First-principles data

| Formula | Case | Theory | Remark | Stable charge state at the VBM of InP [e] | Stable charge state at the CBM of InP [e] |
|---|---|---|---|---|---|
| H_i near Al$_{2}$O$_{3}$/In-terminated InP(001) | 9.1 Å into the InP from interface 1, the upper cation-terminated (001) face of InP against Al2O3, bonded to 1 P at charge +1, bonded to 1 In at charge -1 | HSE06 | one site in one model; shallow levels aren't counted; its depth differs with its charge | 1 | -1 |